BaGa₄Al₃ (#123)
functional: GGA-PBEsol
lowest optical phonon at the zone centre (negative if imaginary): 38.02 cm⁻¹
resistivity from phonons at 300 K (in the basal plane): 11.64 μΩ cm
resistivity from phonons at 300 K (along c): 60.20 μΩ cm
electron-phonon coupling constant λ: 0.431
electrons' mean free path at 300 K: 10.36 nm

AgGe₂SiP₄ (#42)
functional: SevenNet-0 (machine-learned potential)
remark: doubtful: it relaxed to a cell whose proportions differ from the given one's by over 8%
lowest optical phonon at the zone centre (negative if imaginary): 46.12 cm⁻¹

Ta4CN3 (Pm)
functional: MACE-MPA-0 (machine-learned potential)
lowest optical phonon at the zone centre (negative if imaginary): 80.50 cm⁻¹

MgHgSe₂ (#31)
functional: AM05
lowest optical phonon at the zone centre (negative if imaginary): 24.05 cm⁻¹